Ba8PdAgAu2 (space group P2/m); r2SCAN; elastic stiffness constant C44: 8.5 GPa; elastic stiffness constant C55: 8.7 GPa; elastic stiffness constant C66: 7.0 GPa; elastic stiffness constant C15: 0.3 GPa; elastic stiffness constant C25: 0.4 GPa; elastic stiffness constant C35: 0.2 GPa
Ba5 Mn4 Nd8 O21 (space group #87); r²SCAN+U; elastic stiffness constant C11: 188 GPa; elastic stiffness constant C12: 73.6 GPa; elastic stiffness constant C13: 69.3 GPa; elastic stiffness constant C33: 238 GPa; elastic stiffness constant C44: 43.3 GPa; elastic stiffness constant C66: 51.6 GPa